- Sc3BiSbTe (P2/m, No. 10), (1,1) superlattice: HSE06 density of states within about 0.4 eV of the Fermi energy 0.340 states/eV per atom
- MgCu2SnS4 (P-42m, No. 111): HSE06 strong-absorption edge at α = 10 × 10⁴ cm⁻¹ 2.200 eV, reflectivity at 589 nm 23.98 %, n at 589 nm 2.844, k at 589 nm 0.432, n at 193 nm 2.478, k at 193 nm 1.325
- TiCo2AsP (P3m1, No. 156), (3,3) superlattice: PBEsol (remark: doubtful: the average over energy may be far from the value at the Fermi level itself, and can even change the other way) density of states within about 0.4 eV of the Fermi energy 0.789 states/eV per atom
- MnRu2Sb (P4/mmm, No. 123): PBEsol+DMFT maximum long-time d-shell magnetic moment in the paramagnetic phase 3.632 μB, max. instantaneous d moment 3.784 μB